Formula, Space group, System, Functional, Result
AlB2-type VB2, -, "neutral B vacancy (Vac_B), supercell of 24 atoms", SCAN, density of states within about 0.4 eV of the Fermi energy 0.358 states/eV per atom
S2 Se1 Te3 Zn6, P-4m2, -, PBEsol, hole effective mass m_h* harmonically averaged over directions 0.214 m0; ΔH_mix relative to Zn6S5Se (P-4m2) and Zn6Te5Se (P-4m2) 42.99 meV per atom